Calculations on CoGaF6 (space group R-3) with BEEF-vdW (remark: doubtful: it includes the strain energy of another functional's geometry) yield a formation energy of -2.20 eV per atom.